tetragonal Sr4Sb2O (space group I4mm, No. 107), biaxial ε∥ = +1.2%, (001) plane by TM -> volume 31 Å³ per atom
monoclinic Hf2SnS4Se2 (space group Cm, No. 8) by rVV10 -> volume 24 Å³ per atom
rhombohedral AcOH (space group R-3m, No. 166) by r²SCAN+D3(BJ) -> volume 17 Å³ per atom
hexagonal Y2AgAuTe (space group P-6m2, No. 187), at a pressure of 1.5 GPa by DFT (r2SCAN) -> volume 26 Å³ per atom
monoclinic Ba3In2As3P (space group C2, No. 5), at a pressure of 4 GPa by HISS -> volume 29 Å³ per atom
Ag6TeS6 (space group R-3m) by hybrid DFT (HSE06) -> volume 21 Å³ per atom
tetragonal Ti4CoCu3 (space group P4mm, No. 99) by MACE-MPA-0 (machine-learned potential) -> volume 14 Å³ per atom
BaSrAuAs (space group F-43m) by TM -> volume 29 Å³ per atom
monoclinic CsAuTeSe2 (space group C2/c, No. 15) by PBEsol+D3(BJ) -> volume 29 Å³ per atom
tetragonal Pb2TiNbO6 (space group P4/mmm, No. 123) by hybrid DFT (HSE06) -> volume 13 Å³ per atom
tetragonal Ni2CuAl (space group P4/mmm, No. 123) by r²SCAN-L -> volume 11 Å³ per atom
Y5P (space group C2/m) by DFT (r2SCAN) -> volume 31 Å³ per atom